crystal & symmetry & case & functional & ionization potential [eV] \\
\hline
CsZnI3 & C2/m & (001) surface, 12.3 Å film & HSE06 & 6.51 \\
SnGe$_{3}$ & Cmcm & (001) slab, 4.2 Å film, hydrogen-capped & optB88-vdW & 5.10 \\
Ga$_{4}$InP$_{2}$As$_{3}$ & I$\bar{4}$m2 & (100) slab, 6.0 Å film & r2SCAN & 5.24 \\
ZnHg$_{2}$SeTe$_{2}$ & Cm & (010) slab, 8.8 Å film & HSE06 & 5.67 \\